DFT results

With r²SCAN, we obtain for neutral antisite Te on the S sublattice (TeS) in orthorhombic ordered Cd0.75Zn0.25S0.25Te0.75 (space group Amm2) (supercell size: 32 atoms) an average outward relaxation of the first-neighbor shell around the defect of 0.225 Å and a largest displacement magnitude among host-lattice atoms of 0.247 Å.
Calculations on an Au-on-Cu substitution (AuCu) in rhombohedral Y-Rh-Cu compound Y2Rh3Cu (space group R-3m) (1-in-4 replacement) with optPBE-vdW yield a density of states within about 0.4 eV of the Fermi energy of 0.750 states/eV per atom.
Calculations on the (11-20) surface of CsLiTlBi (space group R3m) (7.3 Å film) with HSE12 (remark: doubtful: it includes the strain energy of another functional's geometry) yield a specific surface energy of 0.28 J/m2.
Calculations on a neutral vacant W site (VW) (site 2 of 2) in monoclinic WTi2SiC4 (space group Pm) (32-atom supercell, elemental reference states) with PBEsol yield a formation enthalpy of 3.66 eV.
With PBEsol, we obtain for a S-on-O substitution (SO) (site 2 of 2) in fergusonite lanthanum niobate (space group C2/c) (1-in-16 replacement) an energy of substitution of 3.56 eV.
With r²SCAN, we obtain for a S-on-N substitution (SN) (site 1 of 5) in trigonal Ta3Nb4C2N5 (space group P3m1) (20% S doping) a unit-cell parameter a of 3.016 Å, a lattice constant c of 20.67 Å, a mean dopant–neighbour distance over the 6 closest atoms of 2.474 Å and a ΔV_atom/V_atom of 5.773 %.
Calculations on hexagonal titanium rhodium germanide (TiRhGe) (space group P6_3/mmc) with PET-OMAD-S (machine-learned potential) (remark: without LO-TO splitting) yield a top zone-centre optical mode of 295 cm⁻¹.
Calculations on a Ti-on-Ge substitution (TiGe) in rhombohedral GST124 (space group R3m) (1-in-7 replacement) with TASK yield a net spin magnetisation per cell of 2 μ_B and a maximum local spin moment of 1.305 μ_B.
Calculations on a neutral I vacancy in Rb2NbBr4I2 (space group I4/mmm) (36-atom cell, from the pure elements) with r²SCAN+SOC (remark: doubtful: it includes the strain energy of another functional's geometry) yield a formation enthalpy of 2.15 eV.
With vdW-DF-cx, we obtain for tetragonal Pt-Ga-Sn compound Pt4GaSn (space group P4/mmm) a density of states within about 0.4 eV of the Fermi energy of 0.343 states/eV per atom.
With PET-OMat-S (machine-learned potential), we obtain for the (110) surface plane of tetragonal Fe-Co-Al compound FeCo2Al3 (space group P4/mmm) (8.0 Å thick film) a specific surface energy of 2.08 J/m2.
With r²SCAN+D3(BJ), we obtain for a Te-on-Se substitution (TeSe) in monoclinic ordered Hf0.25Zr0.75S1.5Se0.5 (space group P2/m) (12.5% Te doping) a unit-cell parameter a of 6.399 Å, a lattice constant b of 3.697 Å, a lattice constant c of 12.01 Å, a mean dopant–neighbour distance over the 3 closest atoms of 2.864 Å and a ΔV_atom/V_atom of 1.099 %.
With r²SCAN+rVV10, we obtain for triclinic Sr-Pt-Ag compound Sr5PtAg2 (space group P-1) a density of states within about 0.4 eV of the Fermi energy of 0.560 states/eV per atom.
With HSE06+D3(BJ), we obtain for a P-on-S substitution (PS) (site 1 of 8) in trigonal hafnium zirconium niobium sulfide (Hf2ZrNbS8) (space group P3m1) (1-in-24 replacement) an energy of substitution of 3.02 eV.
With GAM, we obtain for monoclinic Fe-Pd-Al compound Fe2Pd8Al (space group C2/m) a net magnetization of 0.74 μ_B/atom.
Calculations on a neutral vacant Au site (VAu) in hexagonal yttrium gold silicide (YAuSi) (space group P-6m2) (supercell size: 36 atoms) with HSE06 yield a density of states within about 0.4 eV of the Fermi energy of 0.456 states/eV per atom.